First-principles data

| compound | space group | functional | remark | ρ_calc [g/cm^3] | experiment |
|---|---|---|---|---|---|
| Na2CO3 | P63/mmc | DFT (r2SCAN) | elastically unstable | 2.44 | Na2CO3 (monoclinic, C2/m): density 2.533 g/cm³ (293 K) |
| Cr5S4 | I4/m, No. 87 | DFT (r2SCAN) | - | 4.35 | - |
| PuOI | P4/nmm, No. 129 | r2SCAN+rVV10 | - | 8.64 | density 8.46 g/cm³ (tetragonal, 293 K) |
| SnTaF7 | P2_1/m, No. 11 | DFT (r2SCAN) | - | 5.82 | - |
| GdAlO3 | R-3c, No. 167 | DFT (r2SCAN) | - | 7.49 | GdAlO3 (perovskite, Pnma): density 7.44 g/cm³ |
| FeAsO4 | P6_422, No. 181 | r2SCAN+U | - | 3.01 | FeAsO4 (monoclinic, P21/c): density 4.32 g/cm³ (single crystal, specific gravity) |
| In8Se | I4/mmm | DFT (r2SCAN) | elastically unstable | 6.95 | - |
| hexagonal BaVS3 | P6_3/mmc, No. 194 | DFT (r2SCAN) | - | 4.21 | density 4.28 g/cm³ (hexagonal, X-ray diffraction) |
| Rb3CeF6 | Fm-3m, No. 225 | r2SCAN+U | - | 3.58 | - |
| PdAu2Te6 | P-31m, No. 162 | r2SCAN+rVV10 | - | 9.22 | - |
| AgZrVO5 | C2/c, No. 15 | DFT (r2SCAN) | - | 4.75 | - |
| La4Co3RuO12 | P-1, No. 2 | r2SCAN+U | - | 7.01 | - |
| Fe3Pd | P4/mmm, No. 123 | DFT (r2SCAN) | elastically unstable | 8.88 | - |
| Sr2AgMoO6 | P2_1/c, No. 14 | DFT (r2SCAN) | elastically unstable | 5.83 | - |
| YZnInTe3 | Cmcm | r2SCAN+rVV10 | - | 5.85 | - |
| Mn2RuGe | F-43m, No. 216 | DFT (r2SCAN) | elastically unstable | 8.71 | - |
| Tl2PuBr6 | P-31m, No. 162 | r2SCAN+rVV10 | - | 5.45 | - |
| C14H8ClCuN4 | P2/c | r2SCAN+rVV10 | - | 1.96 | - |
| Sr2SnS3 | C2/c | r2SCAN+rVV10 | - | 4.06 | - |
| CaCoTeO5 | C2/c, No. 15 | r2SCAN+U | - | 4.87 | - |
| Pt2InGa | Pmmn, No. 59 | DFT (r2SCAN) | elastically unstable | 13 | - |
| RbTiBr3 | P-1, No. 2 | r2SCAN+U+rVV10 | - | 4.02 | - |
| K5Y2Si4O13F | P21/m | DFT (r2SCAN) | - | 3.19 | - |
| LaCuSnS3 | Pnma | DFT (r2SCAN) | - | 5.19 | - |
| tetragonal K2SnCl6 | - | r2SCAN+rVV10 | - | 2.82 | K2SnCl6 (Fm-3m): density 2.687 g/cm³ (specific gravity) |
| LaScCu2As4 | P4mm, No. 99 | DFT (r2SCAN) | - | 6.72 | - |
| Ba8AgZn2 | C2/m | DFT (r2SCAN) | - | 4.49 | - |
| CaY4Si3O13 | P6_3, No. 173 | DFT (r2SCAN) | - | 4.45 | - |
| Ca2VN3 | Cmce | DFT (r2SCAN) | - | 3.41 | - |
| V3Cr | Immm, No. 71 | DFT (r2SCAN) | elastically unstable | 6.69 | - |
| Ag2Nb3AsS6 | Amm2, No. 38 | DFT (r2SCAN) | - | 5.47 | - |
| Ba2CaWO6 | I4/m, No. 87 | DFT (r2SCAN) | - | 6.66 | - |